compound & symmetry & system & functional & average electron effective mass [mₑ] \\
\hline
Cd4S3Se & R3m & +2% biaxial strain in the (0001) plane, other dimensions held & GGA-PBE & 0.09 \\